According to ωB97X-D3(BJ), the transition state for the insertion reaction SiCl(CH₃)₃ + SiHCl → CH₃Si(CH₃)₂SiHCl₂ in the gas phase (singlet PES) has an imag. freq. (abs. value) of 250 1/cm and a Hirshfeld group charge Q of the atoms originating from the first reactant of 0.10 e. According to DFT (r2SCAN), a bismuth–bismuth defect pair (Bi_Si–Bi_Si) in Si (overall spin moment 0 μB when the defect charge is +2, 1 μB when it is +1) (remark: one charge is never the lowest (negative U); the pair isn't bound at some charges; depends on the cell's size; such barriers missed their lab check, and real ones can be far lower) has a Marcus-theory energy barrier to electron capture, initial charge +2 of 1.94 eV. According to transition-state theory on r²SCAN+rVV10, isolated Mo(ads) at step B (triangular microfacet) of Mg(0001) (remark: this method missed its lab check on barriers; the adatom is metastable, as it's lower once it enters or rearranges the surface; functionals disagree on its spin; only a scale, as the barrier is under 3 kT) has an edge-diffusion jump rate per path along the base of the step at 400 °C of 8.6e+10 s⁻¹. According to r²SCAN on HSE06 geometries, W on Hf's site in HfO2 (Pca21) (charge -1, spin 3/2, about C1 symmetry, nucleus: W with 6 O at 2.07 to 2.23 Å, part of the defect and with the most spin) (remark: transition-metal guests' couplings missed their lab check; the electron may be partly the host's own; the orbital term is left out, and may be large; the isotropic part lacks core polarization; in a test radical the isotropic part was over 25% off the all-electron value) has an axial hyperfine parameter b for ¹⁸³W (with A∥ = a + 2b) of -2.41 MHz. At the PBE0-D3(BJ)/SMD//B3LYP-D4 with no outer waters and a literature proton hydration energy level, the [Ni(HO₂)(H₂O)₅]²⁺ + e⁻ ⇌ [Ni(HO₂)(H₂O)₅]⁺ couple (aq) (ligand, in any protonation state: peroxide) (remark: the same calculation in ωB97M-V/SMD missed its lab check; the method's mean absolute error on like measurements is 0.38 V; a ligand is largely a radical, so the oxidation state is only formal) shows a standard reduction potential on the SHE scale of 0.89 V. At the harmonic transition-state theory on r²SCAN+rVV10//rev-vdW-DF2 level, AlH₃_ads + CuCl_ads → AlH₃Cl_ads + Cu_ads on mixed Al/Cu-terminated θ-CuAl₂(101) (remark: the same calculation in rev-vdW-DF2 missed its lab check on barriers) shows a log10 of the site-normalized forward rate constant in s⁻¹ at unit coverages, 200 °C of 9.5, a log10 of the site-normalized forward rate constant in s⁻¹ at unit coverages, 300 °C of 10.0, a log10 of the site-normalized forward rate constant in s⁻¹ at unit coverages, 400 °C of 10.4 and a log10(k_rev/s⁻¹) at 300 °C, per site at unit coverages of 10.3. At the hybrid DFT (HSE06) level, a zinc–zinc defect pair (Zn_Sn–Zn_Sn) in tetragonal rutile SnO₂ (charge -3, spin 1/2, about Cs symmetry, nucleus: Sn with 6 O at 2.01 to 2.10 Å, 3.69 Å from the atom with the most spin) (remark: the isotropic part lacks core polarization) shows a Fermi contact term of the ¹¹⁹Sn hyperfine interaction of 9.95 MHz and an axial component b of the tin-119 hyperfine tensor (A∥ = A_iso + 2b) of -0.46 MHz. At the DFT (r2SCAN) level, zinc diffusion by exchange with a vacancy in MoP (P6̄m2) (replacing molybdenum, with a molybdenum-site vacancy as its partner) (remark: not checked against measurements; a structure wasn't relaxed in its final electronic state) shows a vacancy–solute binding energy, positive for attraction of 0.25 eV. According to r²SCAN ΔSCF, an Al atom (bonded to 4 O at 1.83 to 2.01 Å and 2 Mo at 2.80 to 3.14 Å; 2.4 Å into the amorphous Al2O3 from the electrode's outer plane) in a stack of amorphous Al2O3 between Mo(110) electrodes (remark: atoms' shifts narrowly missed their lab check; one small model of the interface; the stack has a lower, rebuilt form; the oxide's binding energies are probably too high) has a Fermi-level-referenced Al 2p binding energy (calibrated with one measured line) of 74.16 eV. According to ωB97M-V//ωB97X-D3(BJ), the gas-phase dissociative ionization e⁻ + GaMe2(hmds) → GaMe(hmds) + CH3⁺ + 2 e⁻ (hmds: bis(trimethylsilyl)amido) (remark: not checked against measurements) has a thermodynamic threshold energy at 0 K of 12.97 eV. According to rev-vdW-DF2, C₂H₅(ads) on Mo(110) with an initial EtCp coverage of 2.3 per nm² (periodic surface cell of 1.75 square nanometres) (remark: this method missed its lab check on clean surfaces; the clean surface's cell may differ in width) has an adsorption energy difference from the bare surface (positive if weaker) of 0.50 eV. At the RPBE//rev-vdW-DF2 level, surface-bound Si(CH₃)₂(N(C(CH₃)(NCH₃))(CH₃)) splitting into surface-bound Me-amd and Si(CH₃)₂ on Co(0001) (Me-amd: N,N'-dimethylacetamidinate) shows an activation energy from the adsorbed reactant of 0.35 eV. According to hybrid DFT (HSE06), a Si dangling bond (backed by two Si and one O) with added O near the interface of HfO2/SiO2 on Si(001) (0.6 Å into the Si from interface 1, the upper (001) face of Si against SiO2) (remark: one site in one model; the site was built around H, so may be tight; a lower structure may be missing; not checked against measurements) has an oxygen binding energy (positive when bound, relative to the free atom) for a charge-conserving reaction at q = 0 of 5.20 eV. At the HSE06 on r²SCAN geometries level, an O atom (bonded to 4 In; 2.53 Å from the defect) at an O vacancy holding one H (charge -1; as H on metal; the missing O was bonded to 4 In; nearest metals In at 1.9 Å, In at 2.1 Å, In at 2.4 Å, In at 2.9 Å and Ga at 3.5 Å) in In-Ga-Zn oxide (amorphous, 3:2:1 metal atomic ratio) (remark: such values missed their lab check; a learned potential made the glass; it may ionize in a larger cell; metals trap two of the electrons, and in HSE06 such forms are almost never as stable as charge +1) shows a ¹⁷O quadrupolar coupling constant C_Q of 2.76 MHz. According to DFT (PBEsol), Ag randomly substituted for Co in CoSi₂ (Fm3̄m) (Co-site fraction 9%, overall site fraction 2.9/100) has a closest Ag···Ag contact of 3.78 angstrom, a d_min(Ag–Co) of 3.73 angstrom, a d_min(Ag–Si) of 2.46 angstrom, a closest Co···Co contact of 3.70 angstrom, a d_min(Co–Si) of 2.23 angstrom and a closest Si···Si contact of 2.46 angstrom. At the DFT (r2SCAN) level, an O atom (bonded to 4 In; 2.62 Å from the defect) at interstitial H (charge -1; as H on metal; nearest metals In at 1.8 Å, In at 1.9 Å, In at 3.0 Å, In at 3.4 Å and Zn at 3.7 Å) in amorphous InZnO_x (In/Zn = 2/1) (remark: not checked against measurements; a learned potential made the glass; usually not the lowest form at this charge; includes a lasting rearrangement of the glass; without the cell's charged background, about 0.2 eV higher per unit of positive charge; with the core hole its sign may differ) shows an initial-state oxygen 1s core-electron binding energy minus its mean value in the film without defects of -0.07 eV and an O 1s binding energy shift in the initial-state approximation, relative to the same atom without the defect of -0.05 eV. According to hybrid DFT (HSE06), lanthanum at the niobium position (La_Nb) in ζ-Nb₂O₅ (remark: a charge may not be stable) has a PL FWHM (300 K, electron capture, initial charge +1) of 0.83 eV. According to RPBE on rescaled r²SCAN geometries, one N atom captured by the V monovacancy in VSi₂ (P6₂22) (remark: not checked against measurements) has a log₁₀ cv for 50% N trapping at 100 °C (cv in vacancies per host atom) of -11.1, a log₁₀ cv for 50% N trapping at 400 °C (cv in vacancies per host atom) of -6.6 and a log₁₀ cv for 50% N trapping at 800 °C (cv in vacancies per host atom) of -4.6. According to r²SCAN+rVV10, the reaction O-W(NtBu)2(NMe2)* → O-WH(NtBu)2* + MeN=CH2 (β-hydride elimination; following O-H* + W(NtBu)2(NMe2)2 → O-W(NtBu)2(NMe2)* + HNMe2; the grafted W is bonded to one O of the surface) on α-cristobalite SiO₂(101) surface with 4.9 single silanol groups/nm² (computational cell spanning 1.63 nm^2) (remark: charges from the smooth valence density) has a Bader partial charge q of the W reaction center in the transition state of 2.42 e, a Bader partial charge q of the C reaction center in the transition state of 0.64 e, a Bader partial charge q of the N reaction center in the transition state of -1.34 e and a Bader partial charge q of the H reaction center in the transition state of -0.39 e. At the DFT (r2SCAN) level, an interstitially incorporated O₂ molecule in underdense amorphous InGaZnO₄ (density 5.24 g cm⁻³) (remark: a learned potential made the glass; not checked against measurements; only 4 of 8 sites gave a value; it may sooner change its charge at most sites; a lower hop is often missed; one hop doesn't show how mobile it is; the sites that gave a value needn't be typical) shows a std. dev. among sites neighboring voids of the lowest single-hop Ea for O₂ migration (charge 0) of 0.57 eV. According to DFT (r2SCAN), ZrN (Fm3̄m) (tensile axis [100], superimposed isotropic tension held at 2 GPa, remaining stresses relaxed, with the hydrostatically expanded crystal as the stress and strain reference) (remark: past the first instability in r2SCAN) has a stiffness of the softest long-wavelength acoustic mode at a tensile strain of 10% of 63.5 GPa. At the optB88-vdW//rev-vdW-DF2 level, the surface reaction HCOOH(ads) → CHOH(ads) + O(ads) on Cp-covered Ru(0001) (1.9 Cp nm⁻²) (periodic surface cell of 1.59 square nanometres) (remark: the same calculation in rev-vdW-DF2 missed its lab check on clean surfaces' barriers; an adsorbed state may be short-lived) shows a transition-state energy relative to the separately adsorbed products of 1.27 eV. At the optB88-vdW//rev-vdW-DF2 level, the reaction Al(CH3CH(CH2)CH3)2(hfac)* → Al(CH3CH(CH2)CH3)(hfac)* + CH3CH(CH2)CH3* on Al/Cu-terminated η2-CuAl(001) (axes b < c < a) (hfac: hexafluoroacetylacetonate) (remark: this method puts whole depositions too far uphill) shows a reaction energy with each species adsorbed separately of -0.77 eV. According to DFT (r2SCAN), the polar Pca2₁ phase of Hf₀.₅Zr₀.₅O₂ with 12.5 cat.% Sc and 6.25 cat.% Mo (no applied stress, Hf₁₃Zr₁₃Sc₄Mo₂O₆₄ quasirandom supercell (one configuration), homogeneous reversal via polar-spacer layer interchange) (remark: the same calculation in r2SCAN+rVV10 missed its lab check; another path to the same state is lower; real films switch at far lower fields) has an ideal coercive field from the steepest point of the switching energy profile, forward of 10.2 MV/cm and a theoretical intrinsic coercivity from the steepest slope of the polarization-reversal path, backward of 11.5 MV/cm. According to transition-state theory on r²SCAN+rVV10, the reaction Si-C + H2S → Si-SH + H-C of one molecule with one Si-C bond in H-free amorphous silicon oxycarbide with 9 at.% C (Si₄₂C₁₀O₆₄ model) (at a single Si–C bond (length 1.97 Å) picked for a low-lying product, the Si attacked having 3 O and 1 C bonded and the C leaving having 4 Si, angled 100°, 110° and 111° to the bond) (remark: not checked against measurements; the glass is a bond-switching model; may be several orders of magnitude too high; the highest of 2 saddles; no tunnelling or back reaction) has a base-10 logarithm of the unimolecular rate constant in s⁻¹ for reaction of the pre-reactive complex at 25 °C of -26.7 and a common logarithm of the rate per bond in s⁻¹ at sorption equilibrium with 1 bar of gas at 25 °C of -27.1. At the r²SCAN+rVV10//rev-vdW-DF2 level, the surface reaction MoCl₄* + SiH₃* ⟶ MoCl₃* + SiH₃Cl* on the Si-terminated Mo₅Si₃(110) slab (remark: the same calculation in rev-vdW-DF2 missed its lab check; a bond is so stretched that an adsorbate may be little more than its pieces; the barrier may be far too high, as the path may not begin at the reactant's lowest pose; the path may not begin at the reactant's pose) shows an activation energy relative to the separately adsorbed reactants of 1.35 eV. According to RPBE on r²SCAN+rVV10 geometries, Zr adatom on a free-standing 1T-HfSe₂ monolayer with a nearest-neighbour Se divacancy across the layer, one vacancy in the top and one in the bottom face (remark: not checked against measurements; the empty opening is metastable; assumes that the spin changes freely) has a penetration barrier through the sheet from the landing site of 1.31 eV and an activation energy for penetration of the sheet from its lowest-energy site of 1.32 eV. According to PBE0-D3(BJ)/SMD//B3LYP-D4, the aqueous Ge(OH)₃-OGe(OH)₃ + HF reaction (Ge–O cleavage, GeO₂ cluster model) (microsolvated with 1 extra H2O, 1 mol·L⁻¹ etchant, associative (via adduct)) (remark: this method missed its lab check; the change with temperature is unreliable) has a log10 of the reaction rate per bond in 1/s from the Eyring equation at 80 °C with 1 M etchant of 5.8. At the HSE06 on r²SCAN geometries level, a Zn atom (bonded to 4 O at 1.90 to 2.00 Å) in amorphous GaZnO_x (Ga/Zn = 2/1) (non-defective cell, melt-quench realization 4) (remark: such values missed their lab check; a learned potential made the glass) shows a ⁶⁷Zn quadrupolar coupling constant C_Q of 16.8 MHz. At the r²SCAN+rVV10//rev-vdW-DF2 level, the reaction Ti(N(CH3)2)2Cl2* → Ti(N(CH3)2)2Cl* + Cl* on Si-terminated C54-TiSi2(111) precovered with 8.8 Cl per nm² (periodic surface cell of 1.36 square nanometres) (remark: the same calculation in rev-vdW-DF2 missed its lab check on clean surfaces' barriers; the barrier may be too high, as the path starts above the reactants' lowest state; the saddle has no imaginary mode on a rigid slab; the surface itself rearranges; counts from the reactant's rearranged layer; the top may be too high, as its layer is in a higher form than the reactant's; the search may have missed a lower arrangement of the layer; may include a further rebuilding of the surface) shows a transition-state energy relative to the gas-phase reactant of 1.51 eV. According to hybrid DFT (HSE06), interstitial C near the interface of Al2O3 on 4H-SiC(0001) (4.0 Å into the amorphous Al2O3 from interface 2, the C face, (000-1), of 4H-SiC against Al2O3, bonded to 1 Al + 2 O at charge +2, bonded to 5 Al at charge -4) (remark: one site in one model; the glass itself may hold the carrier; includes a wider rearrangement of the stack; the defect moves or rebonds away from this site; its depth differs with its charge; this method missed its lab check) has a Fermi level above the 4H-SiC VBM at which charge states -3 and -4 have equal formation energy of 2.78 eV, an EC − E(-3/-4) for 4H-SiC of 0.36 eV, a defect level (-3/-4) above EV of a-Al₂O₃ of 4.86 eV and a (-3/-4) charge transition level below the CBM of amorphous Al₂O₃ of 0.58 eV. According to RPBE, the Ni adatom on Ni/Si-terminated δ-Ni2Si(011) (ideal cut, lowest-energy termination) (remark: the same calculation in r2SCAN missed its lab check on pure metals' adatoms; a lower path may exist; may depend on the cell's size; may not be converged with the cell's size; this ideal face wouldn't be stable in equilibrium) has a migration energy along [100] of 1.17 eV.